compound	symmetry	theory	magnetic moment per atom [μB/atom]	experiment
Mg4FeRh5	#123	r²SCAN	0.46	-
LaRhTiO6	#5	r²SCAN	0.22	-
Yb5Ge3	#193	r²SCAN	0.17	-
V2Rh3Ge	#65	r²SCAN	0.13	-
La4InAl	C2/m	r²SCAN	0.00	-
Sc4Mg3Ni	#123	r²SCAN	0.00	-
V13Al3	#38	r²SCAN	0.07	-
Mn5Cr3O16	#8	r2SCAN+U	0.88	-
MnAg3Au4	#139	r²SCAN	0.56	-
Rb3Ce3CdS8	#166	r2SCAN+rVV10	0.07	-
Sr2Rh5Cu5	#47	r²SCAN	0.00	-
Ca5Cr3O13	P1	r2SCAN+U	0.10	-
NiPd2F8	#12	r2SCAN+U	0.00	-
LiCe2NiS5	#36	r²SCAN	0.00	-
CoNi	#5	r²SCAN	1.27	Co0.5Ni0.5 (alloy, fcc, Fm-3m): saturation moment per atom 1.173 μB (298 K)
CaAg2CrF8	#10	r2SCAN+U	0.17	-
Gd3Ni19B10	#12	r²SCAN	0.67	-
NiPd12Pt3	P4/mmm	r²SCAN	0.42	-
EuNpP2	R-3m	r²SCAN	2.50	-
Sc4Ru7As6	Im-3m	r²SCAN	0.03	-
C12H12CoN8	#14	r2SCAN+rVV10	0.00	-
CuMg7O8	P4/mmm	r²SCAN	0.06	-
Cu5Cr2O2(PO4)4	#5	r2SCAN+U	0.00	-
Cs3Rb2UO6	#12	r²SCAN	0.08	-